Simulation summary

Calculations on the (101) face of BaScAs (space group P4/nmm) (d_slab = 11.9 Å) with PBEsol yield a surface energy of 0.89 J/m².
Calculations on the (100) surface of IrSiTe (space group P21/c) (11.5 Å film) with r2SCAN yield a surface energy of 0.82 J/m².
Calculations on the (11-20) face of CaZnSbH (space group R-3m) (d_slab = 4.3 Å) with MACE-MPA-0 (machine-learned potential) yield a surface energy of 0.44 J/m².
With PBEsol, we obtain for the (100) face of V2Ni3 (space group Cmcm) (d_slab = 6.3 Å) a surface energy of 3.04 J/m².
Calculations on the (100) face of Sc2ZrIn (space group I-4m2) (d_slab = 4.3 Å) with LDA (remark: doubtful: it includes the strain energy of another functional's geometry) yield a surface energy of 1.50 J/m².
With HSEsol, we obtain for the (10-10) face of Y3NiGa3Si2 (space group P-62m) (d_slab = 17.6 Å) (remark: doubtful: it includes the strain energy of another functional's geometry) a surface energy of 1.21 J/m².
Calculations on the (001) face of LaCuO3 (space group P21/c) (d_slab = 12.5 Å) with HSE06 yield a surface energy of 0.83 J/m².
With PBEsol, we obtain for the (001) face of TiPd8 (space group I4/mmm) (d_slab = 7.7 Å) a surface energy of 2.02 J/m².
With rev-vdW-DF2, we obtain for the (100) face of HfPtPd2 (space group I4/mmm) (d_slab = 4.0 Å) (remark: doubtful: it includes the strain energy of another functional's geometry) a surface energy of 2.20 J/m².
Calculations on the (100) face of BaCoSi2 (space group Pmmn) (d_slab = 7.7 Å) with PBEsol yield a surface energy of 1.21 J/m².
Calculations on the (10-10) face of In2GaP2As (space group P-3m1) (d_slab = 9.9 Å) with r2SCAN yield a surface energy of 0.22 J/m².
Calculations on the (100) face of zinc oxide (ZnO) (space group I4/m) (d_slab = 8.2 Å) with LDA (remark: doubtful: it includes the strain energy of another functional's geometry) yield a surface energy of 0.81 J/m².
Calculations on the (100) face of MgAg8In2 (space group C2/m) (d_slab = 7.2 Å) with LDA (remark: doubtful: it includes the strain energy of another functional's geometry) yield a surface energy of 1.09 J/m².
With HSE06, we obtain for the (11-20) surface of Ti2Ta2Ru3Cu (space group R3m) (8.7 Å film) (remark: doubtful: it includes the strain energy of another functional's geometry) a surface energy of 2.37 J/m².
With PBEsol, we obtain for the (001) face of CsYbI3 (space group Pnma) (d_slab = 12.5 Å) a surface energy of 0.20 J/m².
Calculations on the (100) surface of Ti5PtZn2 (space group I4/mmm) (9.5 Å film) with PBEsol yield a surface energy of 1.99 J/m².
Calculations on the (100) face of Tl2HgSnTe4 (space group I-42m) (d_slab = 4.2 Å) with r2SCAN yield a surface energy of 0.22 J/m².
With vdW-DF-cx, we obtain for the (100) face of ZrTaC2 (space group P4/nmm) (d_slab = 8.0 Å) (remark: doubtful: it includes the strain energy of another functional's geometry) a surface energy of 3.65 J/m².
Calculations on the (110) face of MgPb4Se5 (space group C2/m) (d_slab = 12.0 Å) with PBEsol yield a surface energy of 0.45 J/m².
Calculations on the (001) face of Ba3Si2As4 (space group C2/c) (d_slab = 12.9 Å) with PBEsol yield a surface energy of 0.39 J/m².
Calculations on the (001) surface of V3W (space group Cmcm) (4.3 Å film) with PET-OMAD-S (machine-learned potential) yield a surface energy of 2.71 J/m².
With HSE06, we obtain for the (10-10) surface of Mg2Ga (space group R32) (7.7 Å film) (remark: doubtful: it includes the strain energy of another functional's geometry) a surface energy of 0.68 J/m².
With PBEsol, we obtain for the (110) face of TiPtCuAl (space group F-43m) (d_slab = 6.5 Å) a surface energy of 1.88 J/m².
Calculations on the (100) face of CrB-type scandium monosilicide (d_slab = 9.9 Å) with HSE06 (remark: doubtful: it includes the strain energy of another functional's geometry) yield a surface energy of 1.98 J/m².
Calculations on the (101) surface of Ta4MnSi (space group P4/mcc) (7.8 Å film) with PBEsol yield a surface energy of 2.81 J/m².
With WC, we obtain for the (110) face of Ta4Rh5In (space group P4/mmm) (d_slab = 8.1 Å) (remark: doubtful: it includes the strain energy of another functional's geometry) a surface energy of 2.60 J/m².
Calculations on the (11-20) surface of Hf4CN3 (space group P-3m1) (7.9 Å film) with PBEsol yield a surface energy of 3.07 J/m².
Calculations on the (010) face of KLiBr2 (space group Cmcm) (d_slab = 14.5 Å) with r2SCAN yield a surface energy of 0.25 J/m².
Calculations on the (001) surface of Ti2NbAl9 (space group Immm) (17.2 Å film) with PET-MAD-S 1.6 (machine-learned potential) yield a surface energy of 1.90 J/m².
Calculations on the (100) face of KAuCl2 (space group C2/m) (d_slab = 4.1 Å) with WC (remark: doubtful: it includes the strain energy of another functional's geometry) yield a surface energy of 0.06 J/m².
Calculations on the (100) face of Au4Cu (space group I4/m) (d_slab = 12.8 Å) with PET-OMat-S (machine-learned potential) yield a surface energy of 1.04 J/m². In experiments on Cu0.2Au0.8 (alloy), the mean surface energy is 1.14 J/m² (1123 K).
With optB88-vdW, we obtain for the (11-20) face of BaIrPtO6 (space group P312) (d_slab = 7.9 Å) (remark: doubtful: it includes the strain energy of another functional's geometry) a surface energy of 1.28 J/m².